First-principles data

r2SCAN gives F at the Σ5 (310)[001] symmetric tilt grain boundary in bcc Mo (interstitial occupancy, solute areal density of 3.19×10¹⁴ cm⁻²) a shortest F-Mo contact of 2.15 angstrom, a Bader charge of the F solute of -0.83 e and a normal expansion relative to the clean grain boundary of 0.16 angstrom.